| formula | symmetry | case | method | remark | E_form [eV] |
|---|---|---|---|---|---|
| BeSrAsH | P4/nmm | neutral point defect H_i, pure-element reservoirs, 32-atom supercell | LAK | doubtful: it includes the strain energy of another functional's geometry | 1.97 |